Calculated properties

Formula	Symmetry	System	Theory	Remark	Result
Ge4SeS3	P-1	point defect Re_Ge, ordered alloy, 2i site coordinated by 2 S and 1 Se, mean distance 2.48 Å	r²SCAN+rVV10 with HSE06 band edges	such peaks were too low in GaN	emission peak if radiative (electron capture at charge 0) 0.83 eV
amorphous SiO2 with 4.1 OH per nm²	-	band of the Si-O stretch of OH bonded to Si (mixed with the antisymmetric Si-O stretch of O bonded to two Si; the lower in wavenumber of 2 such; one mode per cell) at the reacting site after the step O-H* + O-Si(nPr)Cl2* → (O)2Si(nPr)Cl* + HCl (earlier: Si(nPr)Cl3 binds at O-H and loses Cl as HCl), 1.5 nm² cell	rev-vdW-DF2	one small patch, and a learned potential made the glass; the product may have lower forms	mean length of the stretching bonds 1.625 Å
amorphous In-Ga-Zn oxide (In:Ga:Zn = 1:4:1)	-	O atom (neighbours Ga at 1.83 Å (which has 4 O), Zn at 1.88 Å (4 O), In at 2.15 Å (6 O)), defect-free, quenched sample 8, 1 eV broadening, energy scale calibrated to ZnO's measured peak	r²SCAN with half a core hole	not checked against measurements; a learned potential made the glass	peak cross-section of the O K-edge absorption (1st of 3 peaks) 0.96 Mb; peak cross-section of the O K-edge absorption (2nd of 3 peaks) 1.28 Mb; peak cross-section of the O K-edge absorption (3rd of 3 peaks) 0.46 Mb
dissociation of SiHBr2* into SiBr2* and H* on Si-terminated hexagonal MoSi2(10-11)	-	-	r²SCAN+rVV10//rev-vdW-DF2	the same calculation in rev-vdW-DF2 missed its lab check; the surface itself rearranges; a bond is so stretched that an adsorbate may be little more than its pieces; no saddle, as the path falls straight to the products	energy of the proposed path's top above the adsorbed reactant 0.18 eV
amorphous Ga-Zn-O with Ga:Zn = 2:1	-	O atom (bonded to 3 Ga; 3.98 Å from the defect) at interstitial H (charge -1; as H on metal; nearest metals Zn at 1.6 Å, Zn at 1.7 Å, Zn at 2.8 Å, Ga at 3.0 Å and Zn at 3.1 Å)	HSE06 on r²SCAN geometries	such values missed their lab check; a learned potential made the glass; usually not the lowest form at this charge	quadrupole coupling C_Q of ¹⁷O 4.89 MHz
α-Al2O3	-	point defect Fe_i, spin state with total moment 2 μB for defect charge +4 and 1 μB for defect charge +3	DFT (r2SCAN)	an unsure charge correction; one charge would lose its carrier to a band; this method missed its lab check	transition level above valence band (+4/+3) -0.18 eV; transition level below conduction band (+4/+3) 7.34 eV
hexagonal GaN	-	Mn_Ga–P_N pair, charge +2, spin 1, about C3v symmetry, nucleus: Mn with 3 N at 1.80 Å and 1 P at 2.16 Å, part of the defect and with the most spin	DD-PBE0 on HSE06 geometries	-	net spin on the atom (in its Voronoi cell) 2.186 electrons
SiCl(CH2)(CH3)2 + CH4 abstraction channel of the gas-phase SiCl(CH3)3 + CH3 reaction	-	-	ωB97X-D3(BJ)	-	C-H distance (new bond in the second product) 1.10 Å; C-H Mayer bond order (new bond in the second product) 1.00; Hirshfeld charge on the C in the second product -0.17 e
zinc blende GaAs	F-43m	As_Ga–Be_Ga pair, energetically preferred configuration in each charge state	hybrid DFT (HSE06)	-	transition level above the valence band top at a hydrostatic volume change of -1.5% (+1/0) 0.730 eV; transition level above the valence band top at a hydrostatic volume change of +1.5% (+1/0) 0.697 eV; transition level above the valence band top at -2% biaxial strain in the (001) plane in the most favourable orientation (+1/0) 0.659 eV; transition level above the valence band top at +2% biaxial strain in the (001) plane in the most favourable orientation (+1/0) 0.547 eV; transition level above the valence band top at -1% strain under uniaxial stress along [110] in the most favourable orientation (+1/0) 0.653 eV; transition level above the valence band top at +1% strain under uniaxial stress along [110] in the most favourable orientation (+1/0) 0.664 eV
Ru(chd)(CO)3 adsorbed on Ru(10-15) precovered with 1.2 chd per nm²	-	1.69 nm² cell, chd: 1,3-cyclohexadiene	optB88-vdW//rev-vdW-DF2	the same calculation in rev-vdW-DF2 missed its lab check on clean surfaces; an adsorbed state may be short-lived; it may split as it lands	change in adsorption energy from the clean surface (positive if weaker) 0.56 eV
(100) HfF4 surface	-	reaction Hf(dmae)* + F* + Hdmae(g) → Hf(dmae)2* + HF(g) (dmae = 2-dimethylaminoethoxide) at a top Hf atom (originally bonded to 6 F), simulation cell with a 1.52 nm² cross-section parallel to the surface	ωB97M-V//r²SCAN+rVV10	not checked against measurements; a state may be metastable	reaction energy of the ligand's uptake 0.04 eV
Si	Fd-3m	Rh on Si's site at the perfect screw dislocation, Burgers vector 1/2⟨110⟩, line along ⟨110⟩, core structure: glide set, reconstructed with a double period, one defect per 15.4 Å of line	HSE06 on r²SCAN geometries	the same calculation in r2SCAN missed its lab check	binding energy to the dislocation (positive if they attract, Fermi level 0.22 eV above the valence band) 0.49 eV; binding energy to the dislocation (positive if they attract, Fermi level 0.95 eV above the valence band) 1.50 eV
Mo-on-Mo(111) thermal ALD (precursor: (C5H5)Mo(CO)2NO, first reactant gas: O3, second reactant gas: H2)	-	doses: 10 Pa for 2 s then 100 Pa for 10 s then 100 Pa for 10 s, with 5 s purges	a mean-field microkinetic model on rev-vdW-DF2 (worse than guessing on published processes)	this model missed its lab check; the precursor already loosens a ligand as it lands; the model has no sink for the precursor's carbon, so any that stays limits growth; saturation is unsure, as dense layers rebuild the surface; by-products leave only because the model's crowding weakens their binding; self-limited growth	net Mo growth per cycle (400 °C) 3.2 atoms/nm²
monoclinic ZrO2	-	C_O–Nb_Zr pair, charge -2, spin 1/2, on the O site with 4 Zr at a mean 2.21 Å, about C1 symmetry, nucleus: Nb with 1 C at 2.02 Å and 6 O at 2.10 to 2.33 Å, part of the defect and with the most spin	hybrid DFT (HSE06)	transition-metal guests' couplings missed their lab check; much of the isotropic part may be the PAW potential's error; the PAW potential put a test molecule's isotropic part far off; the orbital term is left out, and may be large	isotropic ⁹³Nb hyperfine coupling a -281 MHz
MgAl2O4 spinel	-	point defect Co_i	DD-RSH-CAM	a lower state may be missing; less sure for a partly filled d or f shell; a charge may not be stable; the host's gap may be too wide; this method missed its lab check	transition level above valence band (+1/0) 8.72 eV; transition level below conduction band (+1/0) 0.52 eV; transition level above valence band (0/-1) 8.92 eV; transition level below conduction band (0/-1) 0.32 eV
W substituting for Sc at the Σ3 (112)[1-10] symmetric tilt grain boundary in L12 Al3Sc	-	one solute atom per 1.64 nm²	DFT (r2SCAN)	not checked against measurements; the host has moments that may be an artifact; the cut leaves faces that lie above the crystal's plain ones	Rice-Wang change in the work of separation per solute atom (negative if embrittling) (solute left where the cleavage finds it) 0.96 eV; change in the work of separation per area (solute left where the cleavage finds it) 0.09 J/m²; free-surface segregation energy from a substitutional site in bulk Al3Sc (negative if bound) (solute left where the cleavage finds it) -0.28 eV
beta-Si3N4	P63/m	Ir on Si's site, charge -1, spin 1, about Cs symmetry, nucleus: Si with 4 N at 1.67 to 1.79 Å, 2.8 Å from the atom with the most spin	PBEsol on HSE06 geometries	the ground state is unsure	net spin on the atom (in its Voronoi cell) 0.007 electrons
hydroxylated monoclinic HfO2(-111), with 2.3 terminal OH and 2.3 bridging OH per nm²	-	band of the rock of CH2 bonded to Al and C (mixed with the Al-O stretch of OH bonded to Al and Hf; bend of OH bonded to Al and Hf; the higher in wavenumber of 2 such; one mode per cell) at the reacting site after the step O-H* + AlEt3 → O-AlEt2* + C2H6, 1.3 nm² cell	DFT (PBEsol)	such values missed their lab check in r2SCAN+rVV10; the product may have lower forms	harmonic wavenumber 622 cm-1
bare In0.5Ga0.5As(110)	-	O atom (in O2; bonded to O, and to Ga of the surface) of reacted O3 (split into O2 (on As and Ga) and O (on As and Ga)), coverage 0.69 per nm²	HSE06 ΔSCF on r²SCAN+rVV10 geometries	its lab check passed, but had no case like this; the alloy is an ordered stand-in; other products may be lower; less sure, as electrons probably drifted into a level that the hole pulls down	core-level O 1s binding energy (from the vacuum level of the adsorbate-free surface, calibrated to one measured line) 536.02 eV
single Rh atom adsorbed at an A-type, square-microfaceted step of Hf(0001)	-	-	transition-state theory on PBEsol	the same calculation in r2SCAN+rVV10 missed its lab check on barriers	rate per path of hopping on the terrace (25 °C) 180000 s⁻¹; rate per path of hopping on the terrace (100 °C) 5e+06 s⁻¹; rate per path of hopping on the terrace (250 °C) 2.3e+08 s⁻¹; rate per path of hopping on the terrace (400 °C) 1.9e+09 s⁻¹
polar o-phase (Pca21) Hf0.5Zr0.5O2 (101) film with 8 layers of metal ions and vacuum on both sides	-	Ps along c, interleaved Hf and Zr atomic layers, double-sided NH3 adsorption, 1 per side per 37 Å² cell	one-shot HSE06 on r²SCAN+rVV10 orbitals and geometries	not checked against measurements	energy of the crystal that it was cut from relative to the bulk monoclinic (P21/c) phase 66.1 meV per cation
single Cu adatom at a close-packed step on Cu(100) with Co in every other edge site	-	-	transition-state theory on r²SCAN+rVV10 with PBEsol's prefactor	this method missed its lab check on barriers; the added element's arrangement is assumed	rate per path of hopping on the terrace (25 °C) 100 s⁻¹; rate per path of hopping on the terrace (100 °C) 13000 s⁻¹; rate per path of hopping on the terrace (250 °C) 3.5e+06 s⁻¹; rate per path of hopping on the terrace (400 °C) 7.8e+07 s⁻¹
C2H4 on Al-terminated D0₂₃-ZrAl3(110)	-	-	rev-vdW-DF2	this method missed its lab check	adsorption energy (negative if bound) -1.03 eV; formation energy (against CH4(g) and H2(g)) 1.32 eV
reaction Rh(acac)(cod)* → Rh(cyclo[CCH2CH2CHCHCH2CH2CH])(acac)* + H* on Rh(211)	-	acac: acetylacetonate, cod: 1,5-cyclooctadiene	harmonic transition-state theory on r²SCAN+rVV10//rev-vdW-DF2	the same calculation in rev-vdW-DF2 missed its lab check on barriers; the slab's lower magnetic state isn't used	log10 of the forward rate constant in s⁻¹ (200 °C) 11.1; log10 of the forward rate constant in s⁻¹ (300 °C) 11.5; log10 of the forward rate constant in s⁻¹ (400 °C) 11.8
4H-SiC	P63mc	Si_C–O_i pair, C(h) site, total magnetization 1 μ_B (q = -1) and 0 μ_B (q = -2)	DD-r²SCAN	one charge is never the lowest (negative U); such values missed their lab check	emission width at 0 K (hole capture at charge -2) 0.41 eV
Cd-doped rock-salt MgO (4 Cd replacing Mg in 16 formula units)	-	single-domain crystal at 0 K modeled by one zero-stress SQS, strain held fixed, space group P1, pseudocubic lattice constants a ≤ b ≤ c	DFT (PBEsol)	the same calculation in r2SCAN+rVV10 missed its lab check; r2SCAN+rVV10 misses the rise in permittivity seen in real (Be,Mg)O films	mean static permittivity 15.5; static permittivity along a 15.6; static permittivity along b 14.9; static permittivity along c 15.8
As dangling bond (backed by two Ga and one In) with S in place of the As near the interface of Al2O3 on In0.5Ga0.5As(110)	-	0.6 Å beneath interface 1 in In0.5Ga0.5As, upper (110) In0.5Ga0.5As–Al2O3 interface	DFT (r2SCAN)	one site in one model; the defect moves or rebonds away from this site; not checked against measurements	passivation reaction energy (negative if exothermic) exchanging atoms with orthorhombic S8 and grey As (Fermi level at mid-gap of In0.5Ga0.5As) -0.61 eV
gas-phase ion-pair formation e⁻ + Y(vinyl)3 → Y(vinyl)2⁺ + C2H3⁻ + e⁻	-	-	ωB97M-V//ωB97X-D3(BJ)	not checked against measurements	thermochemical threshold energy at 0 K 8.15 eV
amorphous In-Ga-O with In:Ga = 1:2	-	15 O atoms (those within 4 Å of the defect) at an O vacancy (charge 0; the missing O was bonded to 3 In and 1 Ga; nearest metals In at 1.7 Å, Ga at 2.1 Å, In at 2.3 Å, In at 2.4 Å and Ga at 3.0 Å)	DFT (r2SCAN)	not checked against measurements; a learned potential made the glass	mean initial-state O 1s binding-energy shift (relative to the same atoms without the defect) 0.18 eV
gaseous Te(NH2)(NHtBu)	-	name: amido(tert-butylamido)tellurium	ωB97X-D3(BJ)	-	zero-point energy 4.491 eV
ordinary Ga–O bond near the interface between the Al2O3 film and the GaN(0001) surface	-	0.1 Å into the amorphous Al2O3 from interface 1, the Ga face, (0001), of GaN against Al2O3, total charge 0, reaction: among the atoms of Ga-O + HF, a step that breaks Ga-O, Al-F, O-H and Al-F and forms Ga-F, O-H, O-Al and O-Al	hybrid DFT (HSE06)	one path at one site in one model; not checked against measurements	energy of the initial state relative to the neutral site alone and HF in the gas -0.82 eV; energy of the final state relative to the neutral site alone and HF in the gas 0.43 eV
sphalerite ZnSe	-	Al_Zn–H_i pair, charge 0, C3v symmetry, local vibrational mode: the 2nd highest of 3, a bend or wag of H across its bond to Al, 2-fold degenerate	RPBE at r²SCAN's lattice	-	harmonic wavenumber (64-site cell, one k-point) 786 cm-1